DFT results

At the r²SCAN level, HfMnGa [P6_3/mmc, #194] shows a permittivity at 633 nm (ε1) of 0.00 and a permittivity at 633 nm (ε2) of 22. At the r²SCAN level, Nb4GaSiC2 [P-6m2, #187] shows a permittivity at 633 nm (ε1) of 3.7 and a permittivity at 633 nm (ε2) of 22. At the r²SCAN level, La2FeGa6 [Fm-3m, #225] shows a permittivity at 633 nm (ε1) of 0.16 and a permittivity at 633 nm (ε2) of 27. At the r²SCAN level, Sc5Cu2Sb [I4/mcm, #140] shows a permittivity at 633 nm (ε1) of -2.6 and a permittivity at 633 nm (ε2) of 11. At the r²SCAN level, HfZr4N [C2/c] shows a permittivity at 633 nm (ε1) of 0.79 and a permittivity at 633 nm (ε2) of 24. According to r²SCAN, Zr6N [P-31m, #162] has a permittivity at 633 nm (ε1) of -0.53 and a permittivity at 633 nm (ε2) of 25. According to r²SCAN, Nb12Zn3Al [Pmmm, #47] has a permittivity at 633 nm (ε1) of -6.6 and a permittivity at 633 nm (ε2) of 26. According to r²SCAN, NiRuP [P4/nmm, #129] has a permittivity at 633 nm (ε1) of -2.1 and a permittivity at 633 nm (ε2) of 20. At the r²SCAN level, Pd8ZnBi2 [C2/m, #12] shows a permittivity at 633 nm (ε1) of -6.6 and a permittivity at 633 nm (ε2) of 20. According to r²SCAN, Au5ZnBi [P4/mmm, #123] has a permittivity at 633 nm (ε1) of -17 and a permittivity at 633 nm (ε2) of 13. According to r²SCAN, Hf2MoB2 [Immm, #71] has a permittivity at 633 nm (ε1) of -1.0 and a permittivity at 633 nm (ε2) of 20. At the r²SCAN level, IrAlSi [Pmn2_1, #31] shows a permittivity at 633 nm (ε1) of 11 and a permittivity at 633 nm (ε2) of 9.2. According to r²SCAN, NaAuGa3 [I4mm, #107] has a permittivity at 633 nm (ε1) of -16 and a permittivity at 633 nm (ε2) of 21. According to r²SCAN, Ti3Ru2Pd [P4/mmm] has a permittivity at 633 nm (ε1) of 11 and a permittivity at 633 nm (ε2) of 23. According to r²SCAN, V2NiRh5 [I4/mmm, #139] has a permittivity at 633 nm (ε1) of -16 and a permittivity at 633 nm (ε2) of 62. According to r²SCAN, TiNbAs [Pmmn] has a permittivity at 633 nm (ε1) of 2.3 and a permittivity at 633 nm (ε2) of 25. At the r2SCAN+rVV10 level, Cs3Ag2BaBr9 [P-3m1, #164] shows a permittivity at 633 nm (ε1) of 1.0 and a permittivity at 633 nm (ε2) of 2.1. At the r2SCAN+rVV10 level, PtTeS [P3m1, #156] shows a permittivity at 633 nm (ε1) of 6.6 and a permittivity at 633 nm (ε2) of 25. At the r²SCAN level, Ca2NiPt3Sb4 [P-4m2, #115] shows a permittivity at 633 nm (ε1) of -3.2 and a permittivity at 633 nm (ε2) of 10. At the r²SCAN level, Sc2Ir12P7 [P-6, #174] shows a permittivity at 633 nm (ε1) of 13 and a permittivity at 633 nm (ε2) of 17. At the r²SCAN level, LuCo2Ge2 [I4/mmm, #139] shows a permittivity at 633 nm (ε1) of -0.44 and a permittivity at 633 nm (ε2) of 14. According to r2SCAN+U, EuPuF6 [R-3m, #166] has a permittivity at 633 nm (ε1) of 1.7 and a permittivity at 633 nm (ε2) of 0.27. According to r2SCAN+rVV10, In7Bi3 [Cmmm] has a permittivity at 633 nm (ε1) of -32 and a permittivity at 633 nm (ε2) of 20. According to r²SCAN, La3Ni2Ru [P4/mmm, #123] has a permittivity at 633 nm (ε1) of -1.5 and a permittivity at 633 nm (ε2) of 21.